First-principles data

crystal & space group & theory & n-type pinning energy below the CBM [eV] & VBM-referenced Fermi energy at the hole-doping limit [eV] \\
\hline
ordered Cd0.75Zn0.25Se & P-43m & the study of doping limits (r2SCAN, against HSE06's band edges) & -0.81 & -0.15 \\
CaGe2O5 & Pbam & the study of doping limits (r2SCAN, against HSE06's band edges) & -0.24 & 1.63 \\